Hf3Rh2CuGaAl2 in Amm2, (010) surface, 12.4 Å film by r²SCAN+SOC -> DOS near E$_{F}$ (about ±0.2 eV) 0.522 states/eV per atom
BaAuGa(001) in P2$_{1}$3, #198, 13.8-Å-thick slab by r²SCAN+SOC -> DOS near E$_{F}$ (about ±0.2 eV) 0.444 states/eV per atom
eta-AuSn4 in Ccce, (010) surface, 5.9 Å film by DFT (PBEsol) (remark: doubtful) -> DOS near E$_{F}$ (about ±0.2 eV) 0.531 states/eV per atom
MnRh$_{2}$Ga(110) in Fm-3m, #225, 10.6-Å-thick slab by r²SCAN+rVV10 -> DOS near E$_{F}$ (about ±0.2 eV) 0.576 states/eV per atom, DOS spin polarization near E$_{F}$ 45.68 %, largest atomic spin magnetic moment 4.188 Bohr magnetons
MgScIr$_{2}$Ga$_{2}$, (11-20)-oriented slab, ca. 9 Å thick, outermost gallium exchanged for indium by vdW-DF-cx (remark: doubtful) -> DOS near E$_{F}$ (about ±0.2 eV) 0.383 states/eV per atom
RuSn$_{2}$(100) in I4/mcm, #140, 15.9-Å-thick slab by r2SCAN meta-GGA -> DOS near E$_{F}$ (about ±0.2 eV) 0.675 states/eV per atom
Hf$_{5}$In$_{3}$, (110)-oriented slab, ~11 Å slab cut parallel to {100} of the cubic parent structure, with Sn occupying the outermost In sites by WC -> DOS near E$_{F}$ (about ±0.2 eV) 0.911 states/eV per atom
Pt$_{2}$Ag, (11-20)-oriented slab, ~12 Å slab cut parallel to {110} of the cubic parent structure, with Li occupying the outermost Ag sites by HSE06 hybrid DFT -> DOS near E$_{F}$ (about ±0.2 eV) 0.712 states/eV per atom
IrRh4In5 in P4/mmm, (101) surface, 12.2 Å film by r2SCAN meta-GGA -> DOS near E$_{F}$ (about ±0.2 eV) 0.460 states/eV per atom
Rb$_{4}$Hg$_{2}$O in C2/m, #12 by r2SCAN meta-GGA -> DOS near E$_{F}$ (about ±0.2 eV) 0.349 states/eV per atom
Ni2AgSn in Ama2 by MS0 -> DOS near E$_{F}$ (about ±0.2 eV) 0.637 states/eV per atom
Zr$_{6}$Ru$_{5}$Pd(001) in Immm, #71, 6.9-Å-thick slab by r2SCAN meta-GGA -> DOS near E$_{F}$ (about ±0.2 eV) 0.707 states/eV per atom
TaSn2S6 in C2/m, sheet, 1 layer by r2SCAN meta-GGA -> DOS near E$_{F}$ (about ±0.2 eV) 0.171 states/eV per atom
La$_{2}$SbO$_{2}$(100) in I4/mmm, #139, 8.0-Å-thick slab by DFT (PBEsol) (remark: doubtful) -> DOS near E$_{F}$ (about ±0.2 eV) 0.253 states/eV per atom
ZrTi$_{2}$Nb$_{6}$(010) in C2/m, #12, 4.6-Å-thick slab by AM05 (remark: doubtful) -> DOS near E$_{F}$ (about ±0.2 eV) 1.410 states/eV per atom
CuBr$_{2}$ (copper dibromide) in C2/m, #12, 2D form, 1 layer thick by rev-vdW-DF2 -> DOS near E$_{F}$ (about ±0.2 eV) 0.885 states/eV per atom
LaNiGe2 in Cmcm, (001) surface, 6.3 Å film by DFT-LDA -> DOS near E$_{F}$ (about ±0.2 eV) 0.832 states/eV per atom
Hf$_{2}$ZrTaSe$_{8}$ in Pm, #6, 2D form, 1 layer thick by HSE06+D3(BJ) -> DOS near E$_{F}$ (about ±0.2 eV) 0.191 states/eV per atom
Sc2PdSi2, (100) film, about 13 Å thick (on the ordered crystal's own axes), with Mg for the outermost Sc by r2SCAN meta-GGA -> DOS near E$_{F}$ (about ±0.2 eV) 0.505 states/eV per atom
GeSi$_{3}$C$_{3}$Sn(010) in Amm2, #38, 17.2-Å-thick slab by optPBE-vdW (remark: doubtful) -> DOS near E$_{F}$ (about ±0.2 eV) 0.221 states/eV per atom
Co$_{2}$Pd$_{2}$Ni(11-20) in R3m, #160, 7.8-Å-thick slab by DFT (PBEsol) -> DOS near E$_{F}$ (about ±0.2 eV) 1.277 states/eV per atom, DOS spin polarization near E$_{F}$ -64.56 %, largest atomic spin magnetic moment 1.999 Bohr magnetons
Au$_{3}$SnBi$_{3}$, (10-11)-oriented slab, around 14 Å in thickness, indices relative to the ordered structure's axes, outermost Bi exchanged for As by DFT (PBEsol) (remark: doubtful) -> DOS near E$_{F}$ (about ±0.2 eV) 0.395 states/eV per atom
BaSr$_{4}$Zn(101) in P4/mmm, #123, 11.6-Å-thick slab by HISS -> DOS near E$_{F}$ (about ±0.2 eV) 1.151 states/eV per atom
Sc$_{5}$NO$_{5}$(100) in C2/m, #12, 9.4-Å-thick slab by DFT (PBEsol) -> DOS near E$_{F}$ (about ±0.2 eV) 0.502 states/eV per atom